Calculated properties

Task: estimate the DFT (r2SCAN) result for Y₆Al₂N in Fm3̄m.
Answer: incompressibility 65 GPa